When Au₄CuK (201) [Cmmm] is calculated with DFT (r2SCAN), the work function is 4.0 eV.

We ran DFT (r2SCAN) on the (10-13) surface of TmAl2Ge2 [P63/mmc] and found that its work function is 4.2 eV.

When Ru₂SrSi₂ (001) [I4/mmm] is calculated with DFT (r2SCAN), the work function is 1.7 eV.

We ran DFT (r2SCAN) on Pb₃Ca₂Sr₃ (101̄2) [P6₃/mcm] and found that its work function is 3.1 eV.

When Zr₂HfSc₆N₆ (0001) [P3̄1m] is calculated with r2SCAN+rVV10, the work function is 4.6 eV.

We ran DFT (r2SCAN) on the (411) surface of RePt8 [I4/mmm] and found that its work function is 5.4 eV.

When OsLaSiH₂ (112̄4) [P6₃/mmc] is calculated with DFT (PBEsol), the work function is 3.7 eV.

When the (011) surface of Hf6N [Pmma] is calculated with DFT (r2SCAN), the work function is 3.9 eV.

When L10 CdPt (101) is calculated with DFT (r2SCAN), the work function is 4.7 eV.

When Mo₂TiB₄ (001) [Immm] is calculated with DFT (r2SCAN), the work function is 4.1 eV.

When TaHf₂Si₂ (310) [P4/mbm] is calculated with DFT (PBEsol), the work function is 4.2 eV.

When the (010) surface of Nb35WN18 [Cm] is calculated with DFT (r2SCAN), the work function is 3.9 eV.

When TaSc₃LaCN₄ (100) [C2/m] is calculated with DFT (r2SCAN), the work function is 1.9 eV.

We ran DFT (r2SCAN) on ZnAu₄ (201) [C2/m] and found that its work function is 4.9 eV.

We ran DFT (r2SCAN) on In₃Cu₃Pd₄Ni₂ (001) [P1̄] (nonmagnetic calculation) and found that its work function is 4.7 eV.

When the (110) surface of NiRh2 [Immm] is calculated with DFT (r2SCAN), the work function is 5.0 eV.

When Zr₂InAsS₂ (0001) [P3̄m1] is calculated with DFT (r2SCAN), the work function is 3.3 eV.

When the (001) surface of LaY2O4 [Cmcm] is calculated with DFT (r2SCAN), the work function is 3.0 eV.

We ran DFT (r2SCAN) on the (001) surface of Sr3Al10Si2 [I4/mmm] and found that its work function is 2.5 eV.

When RhTiSi (101) [Pnma] is calculated with DFT (r2SCAN), the work function is 4.1 eV.

We ran DFT (r2SCAN) on Zn₂Hg₂Ag₃ (105) [I4/mmm] and found that its work function is 4.2 eV.

When Sn₂Co (211) [I4/mcm] is calculated with DFT (r2SCAN), the work function is 4.4 eV.

When the (01-15) surface of Ti14W4B4C17 [R-3m] is calculated with DFT (r2SCAN), the work function is 4.4 eV.

When Sb₈Te (101̄) [C2/m] is calculated with r2SCAN+rVV10, the work function is 4.2 eV.